| formula | space group | functional | ΔEf [eV atom⁻¹] |
|---|---|---|---|
| MoNi5 | P-62m | DFT-r2SCAN | 0.01 |
| Cu2HNi | P4/nmm | DFT-r2SCAN | -0.01 |